{"formula": "Heusler Co2ZrSn", "xc": "r2SCAN", "bulk modulus B0 [GPa]": 162}